Computed values

We ran hybrid DFT (HSE06) on the (1 0 0) surface plane of RhAsS (space group Pmn2₁) (film thickness 9.1 Å) (remark: doubtful) and found that its work function is 5.06 eV.
When the (100) surface of MgLaY (space group I4mm) (9.4 Å film) is calculated with hybrid DFT (HSE06), the work function is 2.93 eV.
When the (010) surface of Cu6Zn5Al (space group Cmmm) (18.9 Å film) is calculated with r2SCAN+rVV10, the work function is 4.93 eV.
When the (101̄0) surface plane of AlGa₂Y₆ (space group P6̄2m) (film thickness 20.2 Å) is calculated with hybrid DFT (HSE06), the work function is 2.74 eV.
When the (110) surface of Y2NiN2 (space group I4/mmm) (9.7 Å film) is calculated with r2SCAN+rVV10, the work function is 2.89 eV.
We ran optB88-vdW on the (101̄0) surface plane of GaRuMg₂ (space group P6₃/mmc) (film thickness 11.2 Å) and found that its work function is 3.85 eV.
We ran HISS on the (1 0 0) surface plane of Rh₂TaMg (space group I4/mmm) (film thickness 4.2 Å) and found that its work function is 4.33 eV.
When the (1 0 0) surface plane of iron monoboride (FeB) (space group Cmcm) (film thickness 5.7 Å) is calculated with hybrid DFT (HSE06) (remark: doubtful), the work function is 4.32 eV. Experimentally, FeB (Pnma) has a work function of 3.6 eV.
We ran HISS on a (001) thin film of CuZrHfSi₄ (ca. 7 Å thick, in the ordered crystal's own setting, outermost Cu sites occupied by Au) and found that its work function is 4.51 eV.
We ran hybrid DFT (HSE06) on the (11-20) surface of CoPdCuSn (space group P3m1) (5.8 Å film) and found that its work function is 4.36 eV.
When the (1 0 0) surface plane of IrRu₃ (space group Pmmn) (film thickness 8.5 Å) is calculated with DFT (r2SCAN), the work function is 5.17 eV.
When the (1 1 0) surface plane of GaIn₄Ti₅ (space group P4/mmm) (film thickness 8.3 Å) is calculated with hybrid DFT (HSE06), the work function is 4.17 eV.
When a (110) thin film of Au₂MnMg (thickness ≈ 9 Å, Al substituted for the outermost Mg) is calculated with DFT (PBEsol), the work function is 4.62 eV.
We ran DFT (r2SCAN) on the (112̄0) surface plane of AgAu₃ (space group P6̄m2) (film thickness 5.7 Å) and found that its work function is 4.78 eV.
We ran v2-sregTM on the (1 0 1) surface plane of Al₃Rh₂Fe (space group P4/mmm) (film thickness 8.3 Å) and found that its work function is 4.22 eV.
We ran HSEsol on the (1 0 0) surface plane of AlMo (space group P4/nmm) (film thickness 8.0 Å) and found that its work function is 4.10 eV.
When the (0001) surface plane of neptunium tribromide (NpBr₃) (space group P6₃/m) (film thickness 8.7 Å) is calculated with DFT (PBEsol) (remark: doubtful: the run may have ended in a false, metastable or unconverged electronic or spin state), the work function is 4.65 eV.
When the (100) surface of BaPd2Al (space group Pmmn) (6.5 Å film) is calculated with DFT (r2SCAN), the work function is 3.13 eV.
We ran DFT (PBEsol) on the (0 0 1) surface plane of NiYGeSi (space group Cmcm) (film thickness 4.0 Å) and found that its work function is 4.39 eV.
When the (112̄0) surface plane of Ni₃Ti₂Si₄ (space group P3̄m1) (film thickness 5.7 Å) is calculated with DFT (r2SCAN), the work function is 4.47 eV.
When the (1 0 0) surface plane of Pd₃Se₂ (space group Cmcm) (film thickness 3.6 Å) is calculated with SOGGA, the work function is 4.83 eV.
When a (110) thin film of InAg₂Y (around 10 Å in thickness) is calculated with HSEsol, the work function is 3.88 eV.
We ran DFT (PBEsol) on the (1 0 0) surface plane of NiPtW (space group I4mm) (film thickness 5.4 Å) and found that its work function is 4.91 eV.
When the (0 1 0) surface plane of AgHfSc (space group Pnma) (film thickness 9.5 Å) is calculated with DFT (PBEsol), the work function is 3.39 eV.